crystal & case & functional & remark & result \\
\hline
polar o-phase (Pca21) Hf0.5Zr0.5O2 (100) film with 6 layers of metal ions and vacuum on both sides & P_s along c, interleaved Hf and Zr atomic layers, double-sided NH3 adsorption, 2 per side per 26 Å² cell & r²SCAN+rVV10 & not checked against measurements & effective coordination number in cation layer 1, counted from the positively polarized surface 5.6; effective coordination number in cation layer 2, counted from the positively polarized surface 6.2; effective coordination number in cation layer 3, counted from the positively polarized surface 6.6; effective coordination number in cation layer 4, counted from the positively polarized surface 6.7; effective coordination number in cation layer 5, counted from the positively polarized surface 6.6; effective coordination number in cation layer 6, counted from the positively polarized surface 6.4 \\
free-standing (-101) slab of monoclinic (P21/c) ZrO2 with 7 cation layers & zero adsorbate coverage & r²SCAN+rVV10 & not checked against measurements & ECN of cation layer 1 from each surface, averaged over the two sides 4.8; ECN of cation layer 2 from each surface, averaged over the two sides 6.8; ECN of cation layer 3 from each surface, averaged over the two sides 7.0; ECN of cation layer 4 from each surface, averaged over the two sides 6.7 \\
free-standing (010) slab of monoclinic (P21/c) HfO2 with 6 cation layers & 26 Å² surface cell, 1 × (one O swapped for 2 F) on each of the top and bottom faces & r²SCAN+rVV10 & not checked against measurements & ECN of cation layer 1 from each surface, averaged over the two sides 6.1; ECN of cation layer 2 from each surface, averaged over the two sides 6.7; ECN of cation layer 3 from each surface, averaged over the two sides 6.8 \\